a-HfO2 with an OH site density of 6.7 sites/nm², full inhibitor layer of diethyl sulfide (bound by Et2S → Et2S*), 1.19 nm² supercell, coverage of 2.5 molecules/nm² | r2SCAN+rVV10 (remark: one patch of a glass that a learned potential made; this layer may not form) | mean sulfur-hafnium bond length to the surface: 2.96 Å | mean qB of the largest adsorbed fragment of each molecule: 0.04 e | change in the cell's dipole moment from the uninhibited surface (positive if its positive end points outward): 0.62 e Å